## BaRuPb₂O₆ (R-3, No. 148), constrained to the CaRuPb₂O₆ lattice
DFT-HSE06 results
net magnetic moment: 0.2 μB per atom

## epsilon-InSe, at a pressure of 2 GPa
r2SCAN+D4 results
volume: 28 Å³ per atom

## KLi₂Sb (R3m, No. 160)
DFT (LDA) results
remark: doubtful
hole mass (harmonic mean over directions): 0.413 m_e

## Cd₂MgS₃ (Imm2, No. 44)
PET-OMAD-S (machine-learned potential) results
volume: 24 Å³ per atom

## Hf₂CrN₃ (Immm, No. 71), biaxial ε_∥ = -1.5%, (001) plane
DFT-r2SCAN results
density of states within about 0.2 eV of the Fermi level: 0.240 states/eV per atom
spin polarisation near the Fermi level: -8.15 %
largest spin moment on one atom: 2.649 μB
mean in-plane stress, positive in tension: -8.023 GPa

## In4AlP5 (Imm2)
DFT-r2SCAN results
hole mass (harmonic mean over directions): 0.236 m_e

## Ga2Al2AsP2Sb (Cmm2)
DFT-r2SCAN results
formation energy: -0.5 eV per atom

## Sc₄AsN₃ (Pm-3m, No. 221)
DFT-r2SCAN results
formation energy: -1.6 eV per atom